Computed values

[HSE06] (100)-oriented ordered PdGe0.5Si0.5 surface in P2_1, 14.8 Å thick film: calculated E_gap = 0.0 eV
[PBEsol] LaPtGa2Al in Imm2: lowest ω_opt(Γ) (< 0 if imaginary) = 69.29 cm⁻¹
[r2SCAN+rVV10] Ag2CdSiS3Se in Cm: E_f = -0.6 eV per atom
[HISS] (11-20)-oriented TlCrVI6 surface in P312, 10.6 Å thick film: calculated E_gap = 1.3 eV